DFT results

The neutral Au vacancy (V$_{Au}$) in ordered Ba$_{0.75}$Sr$_{0.25}$Au (space group Im-3m, #229) (32 atoms per supercell, pure elements as reference) was studied in r²SCAN, where its formation energy E$_{f}$ equals 1.3 eV.
I incorporated on the Se sublattice (I$_{Se}$) in TiSe (space group P-6m2, #187) (site fraction 1/18) was studied in optB88-vdW (remark: doubtful: it includes the strain energy of another functional's geometry), where its ΔE$_{sub}$ equals 2.2 eV.
Ag incorporated on the Pt sublattice (Ag$_{Pt}$) in L12 Pt$_{3}$In (space group Pm-3m, #221) (site fraction 1/24) was studied in HSE, where its DOS within ~0.4 eV of E$_{F}$ equals 0.526 states/eV per atom.
Within DFT-LDA, a neutral H interstitial in ScTi2Al4 (space group I4/mmm) (28-atom cell) is found to have a DOS within ~0.4 eV of E$_{F}$ of 0.852 states/eV per atom.
A neutral N vacancy (site 2 of 2) in Al2NP (space group P3m1) (32-atom cell, from the pure elements) was studied in r²SCAN, where its formation energy E$_{f}$ equals 4.4 eV.
Within HSE, ordered ZnS$_{0.5}$Se$_{0.5}$ (space group P1, #1) is found to have a theoretical maximum bandgap in the neighbourhood of the Fermi energy of 2.688 eV and a theoretical energy gap between occupied and unoccupied states of 2.688 eV.
Within GGA-PBEsol, Mn substituting for Co in YbCo2 (space group Fd-3m) (1 in 16) is found to have a ΔE$_{sub}$ of 0.3 eV.
Within GGA-PBEsol, Ta$_{3}$TiRu$_{2}$Rh$_{2}$Co$_{4}$Al$_{4}$ (space group Fmm2, #42) is found to have a total magnetic moment per atom of 0.2 μB/atom.
The (010) surface of TaW3 (space group Immm) (9.0 Å film) was studied in WC, where its DOS within ~0.2 eV of E$_{F}$ equals 0.678 states/eV per atom.
Within MACE-MPA-0 (machine-learned potential), the Zr$_{2}$VN$_{2}$ (1 0 0) surface (space group C2/m, #12) (t$_{film}$ = 9.0 Å) is found to have a surface energy γ of 2.3 J m-2.
Rb$_{2}$CuAuI$_{6}$ (space group I4/mmm, #139) was studied in TPSS, where its theoretical E$_{gap}$ equals 0.9 eV.
Within GGA-PBEsol, Y substituting for Pr in PrPd3S4 (space group Pm-3n) (1 in 4) is found to have a spin polarization ratio near the Fermi energy of 58.87 %, a total spin magnetic moment of the cell of 6.085 μ_B and a largest local magnetic moment (spin contribution) of 1.887 μ_B.